1. rhombohedral zinc iron titanium oxide (Zn3FeTi4O12) [#146]: HSE06 hybrid DFT computed band-gap energy 2.12 eV